First-principles data

CuMg4O5 (Immm, #71); MGGAC; theoretical bandgap 0.00 eV
SrO2 (C2/c, #15); PBEsol; theoretical bandgap 2.90 eV
In4Ga3AlAs8 (P-4m2), -1.5% uniaxial strain along [110]; LDA; theoretical bandgap 0.00 eV
MgNaSb (P4/nmm, #129), uniaxial [110] strain of -1%; PBEsol; theoretical bandgap 0.99 eV